Simulation summary

| Formula | Symmetry | Method | Result |
|---|---|---|---|
| Ba2RhIrO6 | C2/m | r2SCAN meta-GGA | O 2p electron count per atom (filled states) 5.0; oxygen 2p band centre (filled states only, valence band top at zero) -3.84 eV |
| cubic Al1 Ir1 La4 | F4̄3m | r2SCAN meta-GGA | La 5d electron count per atom (filled states) 2.2; occupied La 5d band centre relative to E_F -1.64 eV; La 4f electron count per atom (filled states) 0.2; occupied La 4f band centre relative to E_F -1.58 eV; Ir 5d electron count per atom (filled states) 7.9; occupied Ir 5d band centre relative to E_F -2.83 eV |
| monoclinic In3 Pa1 Te6 Y2 | C2/m | r2SCAN+rVV10 | Y 4d electron count per atom (filled states) 1.9; In 5s electron count per atom (filled states) 1.9; occupied In 5s band centre relative to E_F -4.40 eV; In 5p electron count per atom (filled states) 1.1; Pa 6d electron count per atom (filled states) 2.4; Pa 5f electron count per atom (filled states) 2.0 |
| C12H16N6Zn | Fddd | r2SCAN+rVV10 | Zn 3d electron count per atom (filled states) 9.9; zinc 3d band centre (filled states only, valence band top at zero) -5.14 eV; C 2p electron count per atom (filled states) 2.7; carbon 2p band centre (filled states only, valence band top at zero) -5.31 eV; N 2p electron count per atom (filled states) 4.0; nitrogen 2p band centre (filled states only, valence band top at zero) -4.27 eV |
| triclinic Au1 Cu2 F8 | P1̄ | r2SCAN+U+rVV10 | Cu 3d electron count per atom (filled states) 8.9; occupied Cu 3d band centre relative to E_F -4.58 eV; Au 5d electron count per atom (filled states) 8.6; occupied Au 5d band centre relative to E_F -3.51 eV; F 2p electron count per atom (filled states) 5.6; occupied F 2p band centre relative to E_F -3.66 eV |
| cubic Au6 Ba12 Mg1 | Im3̄ | r2SCAN meta-GGA | Ba 5p electron count per atom (filled states) 6.0; occupied Ba 5p band centre relative to E_F -14.49 eV; Au 5d electron count per atom (filled states) 9.8; occupied Au 5d band centre relative to E_F -4.66 eV |
| triclinic C₈H₈N₂O₂S₄Zn | P1̄ | r2SCAN+rVV10 | C 2p electron count per atom (filled states) 2.7; carbon 2p band centre (filled states only, valence band top at zero) -5.35 eV; O 2p electron count per atom (filled states) 4.7; oxygen 2p band centre (filled states only, valence band top at zero) -3.77 eV; S 3p electron count per atom (filled states) 4.1; sulfur 3p band centre (filled states only, valence band top at zero) -3.34 eV |
| monoclinic F1 S2 Tl1 Zr1 | P2₁/m | r2SCAN meta-GGA | Tl 6s electron count per atom (filled states) 1.9; thallium 6s band centre (filled states only, valence band top at zero) -3.83 eV; Tl 6p electron count per atom (filled states) 0.6; thallium 6p band centre (filled states only, valence band top at zero) -3.67 eV; Zr 4d electron count per atom (filled states) 2.2; zirconium 4d band centre (filled states only, valence band top at zero) -3.27 eV |
| hexagonal Ag1 Sn1 Tm1 | P6₃mc | r2SCAN meta-GGA | Tm 5d electron count per atom (filled states) 2.1; occupied Tm 5d band centre relative to E_F -2.71 eV; Ag 4d electron count per atom (filled states) 9.7; occupied Ag 4d band centre relative to E_F -5.73 eV; Sn 5s electron count per atom (filled states) 1.4; occupied Sn 5s band centre relative to E_F -8.12 eV |
| orthorhombic Sn1 Ta2 Zr1 | Cmcm | r2SCAN meta-GGA | Zr 4d electron count per atom (filled states) 3.1; occupied Zr 4d band centre relative to E_F -1.75 eV; Ta 5d electron count per atom (filled states) 4.0; occupied Ta 5d band centre relative to E_F -1.96 eV; Sn 5s electron count per atom (filled states) 1.3; occupied Sn 5s band centre relative to E_F -8.19 eV |
| MnCu7 | Fm-3m | r2SCAN meta-GGA | Mn 3d electron count per atom (filled states) 5.6; occupied Mn 3d band centre relative to E_F -3.43 eV; Cu 3d electron count per atom (filled states) 9.8; occupied Cu 3d band centre relative to E_F -3.11 eV |
| triclinic Cr1 O6 V2 | P1̄ | r2SCAN+U | Cr 3d electron count per atom (filled states) 4.0; chromium 3d band centre (filled states only, valence band top at zero) -2.84 eV; V 3d electron count per atom (filled states) 3.0; vanadium 3d band centre (filled states only, valence band top at zero) -4.38 eV; O 2p electron count per atom (filled states) 4.8; oxygen 2p band centre (filled states only, valence band top at zero) -4.06 eV |
| tetragonal Ga2 Ni9 Ru1 | P4/mmm | r2SCAN meta-GGA | Ni 3d electron count per atom (filled states) 8.8; occupied Ni 3d band centre relative to E_F -2.20 eV; Ru 4d electron count per atom (filled states) 7.3; occupied Ru 4d band centre relative to E_F -3.38 eV; Ga 4s electron count per atom (filled states) 1.3; occupied Ga 4s band centre relative to E_F -7.67 eV |
| Bi2N2Se3 | P-1 | r2SCAN+rVV10 | Se 4p electron count per atom (filled states) 4.5; selenium 4p band centre (filled states only, valence band top at zero) -2.02 eV |
| Sc5Mg4Ga | P4/mmm | r2SCAN meta-GGA | Sc 3d electron count per atom (filled states) 2.0; occupied Sc 3d band centre relative to E_F -1.03 eV; Ga 4s electron count per atom (filled states) 1.3; occupied Ga 4s band centre relative to E_F -6.42 eV; Ga 4p electron count per atom (filled states) 2.7; occupied Ga 4p band centre relative to E_F -2.23 eV |
| cubic Pt1 Rh1 Y2 | Fm3̄m | r2SCAN meta-GGA | Y 4d electron count per atom (filled states) 2.0; occupied Y 4d band centre relative to E_F -2.82 eV; Rh 4d electron count per atom (filled states) 8.5; occupied Rh 4d band centre relative to E_F -2.26 eV; Pt 5d electron count per atom (filled states) 9.0; occupied Pt 5d band centre relative to E_F -3.67 eV |